Calculated properties

B2 Co2 Gd1 (100) surface [I4/mmm, No. 139], 8.8 Å film
functional: r2SCAN
remark: doubtful
surface energy: 2.80 J/m²

Ge1 Ir2 La1 Si1 (100) surface [I4mm, No. 107], 8.3 Å film
functional: HISS
calculated band gap: 0.00 eV

scheelite-type calcium molybdate, Ta-for-Ca substitution, 1 in 4
functional: LDA
remark: doubtful: the moment doesn't fit the electron count, so bands are partly filled on this k-mesh
net μ_spin per cell: 2.405 μ_B
largest on-site spin moment: 0.740 μ_B

B1 Rh6 Sc2 (111) surface [Fm-3m, No. 225], 4.6 Å film
functional: r2SCAN
density of electronic states g(E) within roughly 0.2 eV on either side of the Fermi level: 1.011 states/eV per atom

Ni7 V1 [Fm-3m, No. 225], neutral vanadium-on-Ni antisite defect (next to 12 Ni), 32-atom cell
functional: r2SCAN
mean outward displacement of first-shell atoms from the defect site: -0.006 angstrom
max. displacement of host atoms: 0.006 angstrom

In1 N3 Sc2 [Pmmm, No. 47], neutral vacancy on the In sublattice, 24-atom cell, from the pure elements
functional: PET-OMat-S+D3(BJ) (machine-learned potential)
formation energy: 4.72 eV

Au1 Pd2 Pt9 [P4/mmm, No. 123], neutral Pd-on-Pt antisite defect (site 2 of 4), 24-atom cell
functional: LDA
density of electronic states g(E) within roughly 0.4 eV on either side of the Fermi level: 1.514 states/eV per atom

Ge1 Mo5 Nb6 [C2/m, No. 12], W-for-Mo substitution (site 3 of 3), 1 in 10
functional: SevenNet-0 (machine-learned potential)
substitution energy: 0.15 eV

S2 Se6 Ta1 W3 [Pm, No. 6], neutral W-on-Se antisite defect (site 5 of 6), 24-atom cell, from the pure elements
functional: rev-vdW-DF2
formation energy: 5.41 eV

Zr3S5Te [P31m]
functional: rVV10
lowest q = 0 optical phonon frequency ν_opt (minus sign if imaginary): 62.64 cm⁻¹

Li1 O2 Sb1 [P2_1/m, No. 11]
functional: SevenNet-l3i5 (machine-learned potential)
Voigt–Reuss–Hill shear modulus: 11.08 GPa
polycrystalline Young's modulus (Hill): 23.02 GPa
Poisson's ratio (Hill): 0.039
polycrystalline longitudinal elastic wave velocity v_l: 2.434 km/s
v_t (polycrystal): 1.686 km/s
Debye temperature derived from elastic moduli: 211.8 K

B1 Ga2 Ru2 Y1 [P4/mmm, No. 123], Ir-for-Ru substitution, 1 in 8
functional: PET-OMat-S (machine-learned potential)
substitution energy: -0.23 eV

Au1 Mg4 Sn1 [R-3m, No. 166], neutral interstitial Au, 24-atom cell
functional: HSE06
density of electronic states g(E) within roughly 0.4 eV on either side of the Fermi level: 0.307 states/eV per atom

SrCO3 (strontium carbonate) [Ama2, No. 40], (110) surface, 10.7 Å film
functional: MACE-MPA-0 (machine-learned potential)
surface energy: 0.46 J/m²

C4 Mo1 W3, slab model of the (100) surface, about 7 Å thick ({11-20} on the underlying hexagonal axes), with Cr for the outermost Mo
functional: PBEsol
density of electronic states g(E) within roughly 0.2 eV on either side of the Fermi level: 0.440 states/eV per atom

Cs3AgF4 [Immm]
functional: PBEsol
calculated smallest valence-to-conduction band gap at the same k-point: 2.201 eV

beta-iron disilicide, Zn-for-Si substitution (site 1 of 2), 1 in 16
functional: optB88-vdW
remark: doubtful: the moment doesn't fit the electron count, so bands are partly filled on this k-mesh
net μ_spin per cell: 1.046 μ_B
largest on-site spin moment: 0.611 μ_B

Hf1 Ir1 Rh2 [P4/mmm, No. 123], neutral O at an interstitial site, 32-atom cell
functional: r2SCAN
density of electronic states g(E) within roughly 0.4 eV on either side of the Fermi level: 0.713 states/eV per atom

Ba3 Ga2 Si2 [C2/m, No. 12]
functional: r2SCAN
length of lattice vector a: 6.633 angstrom
length of lattice vector b: 19.77 angstrom
cell parameter along the c axis: 4.265 angstrom

B1 Ga1 P2 [P-4m2, No. 115], Bi-for-P substitution, 1 in 16
functional: PET-OMat-S (machine-learned potential)
substitution energy: 2.39 eV

In3 Ir2 Ti1 Zr2 [Amm2, No. 38], Nb-for-Zr substitution, 1 in 6
functional: HSE06
substitution energy: 1.27 eV

Sc3 Y4 (100) surface [I4/mmm, No. 139], 8.5 Å film
functional: r2SCAN
remark: doubtful: it includes the strain energy of another functional's geometry
surface energy: 1.11 J/m²

Al2 Hf3 (100) surface [P4_2/mnm, No. 136], 3.7 Å film
functional: HISS
calculated band gap: 0.00 eV

bcc sodium (111) surface, 19.3 Å film
functional: PBEsol
vacuum work function: 2.66 eV
experiment: Na (Im-3m): work function 2.75 eV (very pure sample)